Computed values

- C49 TiSi2 (Cmcm), (001) surface, 8.9 Å film: DFT (PBEsol) avg. NN distance r_NN 2.463 Å, film thickness (nucleus to nucleus) 7.333 Å, separation of the closest pair of atoms 2.365 Å
- cassiterite (tin(IV) oxide), (1 0 0) face, 7.2 Å thick film: DFT (PBEsol) avg. NN distance r_NN 2.024 Å, film thickness (nucleus to nucleus) 6.869 Å, separation of the closest pair of atoms 2.005 Å
- lithium silver germanide (Li2AgGe) (Fm-3m), (1 1 0) face, 8.7 Å thick film: DFT (PBEsol) avg. NN distance r_NN 2.696 Å, film thickness (nucleus to nucleus) 7.724 Å, separation of the closest pair of atoms 2.647 Å
- Sc3In2N5 (C2/m), (100) surface, 14.0 Å film: DFT (PBE) avg. NN distance r_NN 2.199 Å, film thickness (nucleus to nucleus) 12.82 Å, separation of the closest pair of atoms 2.008 Å
- gallium indium nitride (Ga2InN3) (P-3m1), (10-10) face, 5.3 Å thick film: DFT (PBEsol) avg. NN distance r_NN 1.933 Å, film thickness (nucleus to nucleus) 4.057 Å, separation of the closest pair of atoms 1.891 Å
- GaBAs2 (P3m1), (11-20) face, 5.6 Å thick film: DFT (PBE) avg. NN distance r_NN 2.178 Å, film thickness (nucleus to nucleus) 4.680 Å, separation of the closest pair of atoms 1.780 Å
- Ga3PAsSb (Cm), (0 1 0) face, 6.1 Å thick film: DFT (PBEsol) avg. NN distance r_NN 2.414 Å, film thickness (nucleus to nucleus) 4.779 Å, separation of the closest pair of atoms 2.322 Å
- ordered Ga0.25Al0.75N (Pmn2_1), (1 0 0) face, 7.8 Å thick film: DFT (PBEsol) avg. NN distance r_NN 1.849 Å, film thickness (nucleus to nucleus) 6.398 Å, separation of the closest pair of atoms 1.790 Å
- barium tantalum sulfide (BaTaS3) (P6_3/mmc), (10-10) face, 12.0 Å thick film: DFT (PBE) avg. NN distance r_NN 2.639 Å, film thickness (nucleus to nucleus) 10.16 Å, separation of the closest pair of atoms 2.469 Å
- TaLi2SbO6 (R-3), (11-20) face, 7.8 Å thick film: DFT (PBE) avg. NN distance r_NN 1.925 Å, film thickness (nucleus to nucleus) 7.459 Å, separation of the closest pair of atoms 1.806 Å
- ZrRuN2 (R-3m), (11-20) surface, 8.2 Å film: DFT (PBEsol) avg. NN distance r_NN 2.115 Å, film thickness (nucleus to nucleus) 6.506 Å, separation of the closest pair of atoms 2.071 Å
- iron cobalt silicide (FeCoSi4) (R-3m), (11-20) face, 7.6 Å thick film: DFT (PBEsol) (remark: doubtful) avg. NN distance r_NN 2.298 Å, film thickness (nucleus to nucleus) 5.917 Å, separation of the closest pair of atoms 2.273 Å
- tantalum niobium phosphide (Ta2NbP3) (P-62m), (10-10) face, 9.9 Å thick film: DFT (r2SCAN) avg. NN distance r_NN 2.491 Å, film thickness (nucleus to nucleus) 8.640 Å, separation of the closest pair of atoms 2.450 Å
- iridium platinum silicide (IrPtSi2) (Pmc2_1), (0 1 0) face, 12.0 Å thick film: DFT (PBEsol) avg. NN distance r_NN 2.385 Å, film thickness (nucleus to nucleus) 10.81 Å, separation of the closest pair of atoms 2.341 Å
- corundum-type diindium trioxide, (0001) face, 9.7 Å thick film: DFT (r2SCAN) avg. NN distance r_NN 2.081 Å, film thickness (nucleus to nucleus) 7.541 Å, separation of the closest pair of atoms 1.991 Å
- yttrium copper arsenide (YCuAs2) (P4/nmm), (1 0 0) face, 7.7 Å thick film: DFT (PBEsol) avg. NN distance r_NN 2.533 Å, film thickness (nucleus to nucleus) 6.412 Å, separation of the closest pair of atoms 2.321 Å
- magnesium tin arsenide (Mg2Sn2As3) (R3m), (11-20) face, 10.1 Å thick film: DFT (PBE) avg. NN distance r_NN 2.655 Å, film thickness (nucleus to nucleus) 8.707 Å, separation of the closest pair of atoms 2.562 Å
- SnCdSSe (R3m), sheet, 2 layers: rev-vdW-DF2 avg. NN distance r_NN 2.618 Å, out-of-plane distance between the outermost atoms 12.91 Å, mean layer spacing 7.926 Å
- cubic barium dichloride, (1 1 0) face, 10.3 Å thick film: DFT (PBE) avg. NN distance r_NN 3.091 Å, film thickness (nucleus to nucleus) 7.953 Å, separation of the closest pair of atoms 3.046 Å
- SrPdCdGa2 intermetallic (P4/nmm), (1 1 0) face, 8.8 Å thick film: DFT (PBEsol) avg. NN distance r_NN 2.681 Å, film thickness (nucleus to nucleus) 7.561 Å, separation of the closest pair of atoms 2.405 Å
- GeSiCSn (P3m1), (11-20) face, 7.5 Å thick film: DFT (PBE) avg. NN distance r_NN 2.064 Å, film thickness (nucleus to nucleus) 6.940 Å, separation of the closest pair of atoms 1.784 Å
- ordered Sn0.75Ge0.25Se2 (P-3m1), ultrathin sheet, 1 ML: PBE+D3(BJ) avg. NN distance r_NN 2.647 Å, out-of-plane distance between the outermost atoms 3.215 Å, unit-cell parameter a 7.539 Å
- molybdenum mononitride (I4/mmm), (1 1 0) face, 6.0 Å thick film: DFT (PBEsol) avg. NN distance r_NN 2.006 Å, film thickness (nucleus to nucleus) 4.158 Å, separation of the closest pair of atoms 1.974 Å
- indium gallium aluminum nitride (InGaAlN3) (P3m1), (11-20) face, 4.9 Å thick film: DFT (PBEsol) avg. NN distance r_NN 1.888 Å, film thickness (nucleus to nucleus) 3.667 Å, separation of the closest pair of atoms 1.808 Å